First-principles data

HfMgB4 in P6/mmm (1 + 1 superlattice) was studied in HSE12s, where its density of states within about 0.4 eV of the Fermi level equals 0.113 states/eV per atom.